InGa2BSb4 in #160 | MACE-MPA-0 (machine-learned potential) | G_VRH 21.04 GPa | polycrystalline Young's modulus (Hill) 55.38 GPa | elastic stiffness c11 77.62 GPa | elastic stiffness c12 31.98 GPa | elastic stiffness c13 33.31 GPa | elastic stiffness c33 102.3 GPa
Sc3Cu3SiGe2 in P-62m | PBEsol | elastic stiffness c33 215.8 GPa | elastic stiffness c44 99.16 GPa | Poisson's ratio νH in the Hill approximation 0.227 | longitudinal acoustic velocity (polycrystalline average) 6.178 km/s | polycrystalline shear wave velocity 3.671 km/s | elastic-constant Debye temperature TD 485.8 K